Calculated properties

Within HSE, a calcium-on-aluminum substitution (CaAl) in sapphire (alumina) (charge +2, spin 3/2, about C3 symmetry, nucleus: Ca with 6 O at 2.16 to 2.27 Å, part of the defect, 4.12 Å from the atom with the most spin) (remark: the ground state is unsure) is found to have a calcium-43 NQCC of -1.38 MHz, a η of 0.00, an integrated spin magnetization in the atom's Voronoi volume of 0.041 electrons, a s-projected spin magnetization within the atom's PAW sphere of 0.010 electrons, a p-projected spin magnetization within the atom's PAW sphere of 0.016 electrons and a d contribution to the site's PAW-sphere spin magnetisation of 0.020 electrons.